Y2Pt6Si (No. 166)
functional: PET-OMAD-S (machine-learned potential)
remark: without LO-TO splitting
highest zone-center phonon frequency: 472 cm⁻¹

CdZn4O5 (I-4)
functional: DFT-PBEsol
remark: without LO-TO splitting
highest zone-center phonon frequency: 514 cm⁻¹

Pb3Zn2S2Te3 (Cm)
functional: DFT-PBEsol
remark: without LO-TO splitting
highest zone-center phonon frequency: 321 cm⁻¹

Co3Cu2Al8 (No. 65)
functional: DFT-PBEsol
remark: without LO-TO splitting
highest zone-center phonon frequency: 380 cm⁻¹